Simulation summary

With DFT (r2SCAN), we obtain for triclinic La₂W₁₉O₅₇ (space group #2) a density of 7.34 g/cm³, an energy above competing phases of 0 meV/atom, a cohesive energy of 6.55 eV/atom and a states at Fermi level of 0.13 per eV per atom.
With HSE06+D3, we obtain for Er2SiI2 (space group R-3m) a density of 6.86 g/cm³ and an energy above competing phases of -23 meV/atom.
With DFT (r2SCAN), we obtain for hexagonal Nb₅Al₃C (space group #193) a density of 6.55 g/cm³, an energy above competing phases of 42 meV/atom, a cohesive energy of 6.06 eV/atom and a states at Fermi level of 0.35 per eV per atom.
Calculations on orthorhombic scandium sesquiselenide (space group #70) with r2SCAN+rVV10 yield a density of 4.55 g/cm³, an energy above competing phases of -99 meV/atom and a cohesive energy of 5.28 eV/atom. As measured, it has a density of 4.55 g/cm³ (Sc2S3 type, orthorhombic, 298 K) and a cohesive energy of 4.91 eV per atom (heats of formation).